hydroxylated (0001) surface of α-Al₂O₃ with a bridging OH density of 15.3 nm⁻², Si atom (in C3H7Cl2Si; bonded to C and 2 Cl, and to O of the surface) of the adsorbed product of the step O-H* + Si(nPr)Cl3 → O-Si(nPr)Cl2* + HCl, coverage 0.73 per nm² / r2SCAN ΔSCF on r2SCAN+rVV10 geometries (remark: not checked against measurements; the product may have lower forms) / core-level Si 2p3/2 binding-energy shift (relative to Si bonded to C and 3 Cl in gaseous Si(nPr)Cl3) -2.33 eV / initial-state part of the Si 2p3/2 shift (relative to Si bonded to C and 3 Cl in gaseous Si(nPr)Cl3) -1.58 eV / final-state (screening) part of the Si 2p3/2 shift (relative to Si bonded to C and 3 Cl in gaseous Si(nPr)Cl3) -0.75 eV
β-Si₃N₄ (0001) with surface densities of 6.0 nm⁻² for NH₂ and 6.0 nm⁻² for NH, Si atom (in ClH3NSi; bonded to H, N and Cl, and to N of the surface) of the adsorbed product of the step N-SiHCl2* + NH3 → N-SiHCl(NH2)* + HCl (earlier: SiHCl3 binds at N-H and loses Cl as HCl), coverage 0.67 per nm² / HSE06 ΔSCF on r2SCAN+rVV10 geometries (remark: not checked against measurements; the product may have lower forms) / shift in silicon 2p3/2 binding energy from that of silicon bonded to H and 3 Cl in SiHCl₃ vapour -3.46 eV